DFT results

TaRu2Fe in #225, (110) surface plane, 4.3 Å thick; LDA (remark: doubtful: it includes the strain energy of another functional's geometry); E_surf 3.0 J/m2
cadmium germanium nitride, (010)-oriented slab, roughly 14 angstroms thick, using the ordered phase's crystallographic axes, outermost cadmium atoms replaced by mercury; vdW-DF3-opt2; ionization potential (IP) 6.1 eV
ordered W0.75Mo0.25Se0.5Te1.5 in #156, neutral vacancy on the Se sublattice (site 1 of 2), 36-atom host supercell; RS-DDH; calculated width of the largest electronic gap close to E_F 0.535 eV; calculated gap between the highest occupied and lowest unoccupied levels 0.535 eV
ordered AuCu2Mg0.5Zn0.5 in #21; PET-MAD-S 1.6 (machine-learned potential); bulk modulus B 117 GPa